Calculated properties

Formula, Symmetry, Theory, n(Rb 4p) per atom summed over filled states, Rb 4p-band center vs. VBM (occupied states) [eV], n(Bi 6s) per atom summed over filled states, Bi 6s-band center vs. VBM (occupied states) [eV], n(Bi 6p) per atom summed over filled states, n(Br 4p) per atom summed over filled states
trigonal RbSrBiBr6, "P-31c, trigonal", r²SCAN+rVV10, 6.0, -8.99, 2.0, -9.03, 2.0, 5.6